DFT results

Formula & System & Method & Entropy relative to the separated reactants at 298 K and 1 bar [J/(mol K)] & sum of Hirshfeld atomic charges Σq over the fragment from reactant 1 [e] \\
\hline
gas-phase adduct of ScCl$_{3}$ with CH$_{3}$CH$_{2}$OH preceding protonolysis to Sc(CH$_{3}$CH$_{2}$O)Cl$_{2}$ and HCl & spin-zero state & ωB97X-D3(BJ) & -148.2 & -0.33 \\